Compound, System, Functional, Remark, Result
the reaction Rh(MeCp)(chd)* → Rh(cyclo[C(CH2)CHCHCHCH])(chd)* + H* on Rh(100), "chd: 1,3-cyclohexadiene", optB88-vdW//rev-vdW-DF2, "this method puts whole depositions too far uphill; an adsorbed state has a lower form, perhaps behind a barrier; an adsorbate's ring lies on the surface, and has nearly left its metal", reaction energy with each species adsorbed separately -3.04 eV
hydroxylated α-Al₂O₃(0001) with 15.3 bridging OH/nm², "reaction O-H* + O-TaCl4* → (O)2TaCl3* + HCl (later ligand exchange; following O-H* + TaCl5 → O-TaCl4* + HCl; the grafted Ta is bonded to one O and two OH of the surface), 1.37 nm² simulation cell", r²SCAN+rVV10, not checked against measurements, "energy of reaction to the separated products 0.78 eV; E_rxn to the isolated products, best site sampled 0.58 eV; E_rxn, adsorbed final state, no desorption 0.37 eV; E_des (product) 0.41 eV"
reaction Hf(NH2)CpCl* → Hf(NH2)(Cp)* + Cl* on Hf/N-terminated HfN(100), -, optB88-vdW//rev-vdW-DF2, this method puts whole depositions too far uphill, reaction energy with each species adsorbed separately 0.09 eV
CHC(C)O* → CCO* + CH* on Al/Ru-terminated RuAl(110), -, r²SCAN+rVV10//rev-vdW-DF2, not checked against measurements; the slab's lower magnetic state isn't used, reaction energy with each species adsorbed separately -0.82 eV
a-SiO₂ with a free-OH surface coverage of 1.4 groups/nm², "etch step (*O)2SiF2 + HF(g) + NH3(g) → (*O)SiF3 + *OH + NH3(g) (HF breaking the Si-O back bond, with NH3 as the proton's relay; once the site has reacted with 1 HF), Si site with initial bond lengths Si-F 1.58, 1.58 Å and Si-O 1.59, 1.60 Å, breaking the 1.60 Å bond, 1.45 nm² cell", HSE06-D3(BJ)//r²SCAN+rVV10, "not checked against measurements; one patch of a glass that a learned potential made; one site of one small amorphous model; the surface is metastable, as it has a lower form", ΔE_rxn with reactants and products at infinite separation -0.33 eV; overall reaction energy at the best site identified (reactants and products both separated) -0.55 eV; final-state energy relative to the separated reactants (products still adsorbed) -1.00 eV
silicon (100) surface in the 2×1 reconstruction with one fluorine atom at each end of every dimer, "etch step (*Si)2(*SiF)SiF + Cl2(g) → (*Si)2SiClF + *SiClF (Cl2 breaking the Si-Si dimer bond), lateral cell size: 1.18 nm²", HSE06-D3(BJ)//r²SCAN+rVV10 with a ωB97M-V cluster correction, not checked against measurements; the molecule's second half may instead land elsewhere or escape, energy change on forming the product from the separated reactants -3.76 eV
the reaction Ni(EtCp)2* → Ni(EtCp)* + (EtCp)* on Ni/Si-terminated NiSi(111) precovered with 1.3 (EtCp) per nm², 1.54 nm² cell, rev-vdW-DF2, this method puts whole depositions too far uphill, reaction energy with each species adsorbed separately -2.39 eV
the reaction SiH4* → SiH3* + H* on Si-terminated tetragonal MoSi2(112) precovered with 16.9 F per nm², 1.24 nm² cell, RPBE//rev-vdW-DF2, "not checked against measurements; the surface itself rearranges; the layer rearranges into a higher form than its reference, and a lower one may exist; the layer has a lower arrangement that the search missed; may include a further rebuilding of the surface", reaction energy with each species adsorbed separately 1.04 eV
amorphous Si3N4 with 4.3 NH2 and 4.3 NH per nm², "etch step (*N)3Si(OH) + H2O(g) → (*N)2Si(OH)2 + *NH (H2O breaking the Si-N back bond), at the Si that starts bonded to O at 1.65, N at 1.74, N at 1.75 and N at 1.77 Å, whose 1.77 Å bond breaks, 1.16 nm² cell", r²SCAN+rVV10, "not checked against measurements; its edge-sharing tetrahedra may be unusually reactive; one patch of a glass that a learned potential made; one site of one small amorphous model; the surface is metastable, as it has a lower form", energy change on forming the product from the separated reactants 0.56 eV
the reaction H2O* → OH* + H* on Ru(0001) precovered with 1.3 hfac per nm², "1.59 nm² cell, hfac: hexafluoroacetylacetonate", rev-vdW-DF2, not checked against measurements, reaction energy with each species adsorbed separately -0.07 eV
bare monoclinic ZrO2(-111), "etch step *OH + *OH → *O + H2O(g) (H2O forming from OH and a neighbouring OH; once the site has reacted with 2 HCl), 1.33 nm² cell", ωB97M-V//r²SCAN+rVV10, not checked against measurements; other bonds change too; the initial surface may have a lower form, "ΔE_rxn (separated products, best site found) 1.36 eV"
the reaction CH3CH2OH* → CH3CHOH* + H* on Ir(111) precovered with 2.9 PF3 per nm², 1.03 nm² cell, r²SCAN+rVV10//rev-vdW-DF2, not checked against measurements, reaction energy with each species adsorbed separately -0.34 eV
SiH₃OCH(CH₃)₂* → CH₃CH(CH₃)O* + SiH₃* on Si/Ti-terminated Ti₅Si₃(0001), -, RPBE//rev-vdW-DF2, not checked against measurements; the program warned about an electronic state, reaction energy with each species adsorbed separately -0.91 eV
the reaction Sc(CH3NCH2)(N(CH3)2)2* → Sc(N(CH3)2)2* + CH3NCH2* on Sc/Si-terminated ScSi(010) (axes c < a < b), -, RPBE//rev-vdW-DF2, this method puts whole depositions too far uphill, reaction energy with each species adsorbed separately 1.34 eV
(100)-oriented Si₀.₅Ge₀.₅ with a 2×1 surface whose dimer atoms each carry one H, "etch step (*GeH)(*Si)2SiH + H(g) → (*Si)2SiH2 + *GeH• (H• breaking the Si-Ge dimer bond, from the Si side), at a site with one Si that starts bonded to H at 1.49, Si at 2.35, Si at 2.36 and Ge at 2.46 Å, whose 2.46 Å bond breaks, 1.22 nm² cell", r²SCAN+rVV10, not checked against measurements; one random arrangement of the alloy, energy change on forming the product from the separated reactants -1.49 eV
elementary step CH₃CNH* + * → CH₂CNH* + H* on Pt(111), -, RPBE//rev-vdW-DF2, not checked against measurements, reaction energy with each species adsorbed separately 0.84 eV
(111) surface of germanium with one H atop every top-layer Ge atom, "etch step (*Ge)GeCl3 + Cl(g) → *Ge• + GeCl4(g) (Cl• breaking the last Ge-Ge back bond), in-plane supercell area: 1.25 nm2", r²SCAN+rVV10, not checked against measurements; its electronic state is in doubt; without the halogen atom's spin-orbit coupling, ΔE (separated reactants → separated products) -0.99 eV; E(adsorbed products) − E(separated reactants) -1.28 eV
W(110) with 0.9×10¹⁴ cm⁻² F adsorbed on the terrace, "etch step *WOF + *F → WOF2(g) (the W is an adatom, and takes F from the terrace), in-plane supercell area: 1.13 nm2", rev-vdW-DF2//r²SCAN+rVV10, not checked against measurements, "energy of reaction to the adsorbed products, desorption energy not included 0.33 eV"
cleavage of CH₃C(CH₂)NH₂* into CH₂C(CH₂)NH₂* and H* on Al/Cu-terminated η2-CuAl(001) (setting with b shortest and a longest), -, rev-vdW-DF2, not checked against measurements, reaction energy with each species adsorbed separately 0.28 eV
silicon-rich hydrogenated amorphous silicon nitride (SiN:H) with 13% H (modelled as Si52N56H16), "reaction Si-N + HBr → Si-Br + H-N of one molecule with one Si-N bond, mean over 3 typical bonds", rev-vdW-DF2 on r²SCAN+rVV10 geometries, the same calculation in r2SCAN+rVV10 missed its lab check on reaction energies; the glass is a bond-switching model; many such bonds gave no path; at some sites the attacked bond doesn't fully break, ΔEr with respect to the isolated gas molecule and the empty glass host (exothermic if < 0) 0.15 eV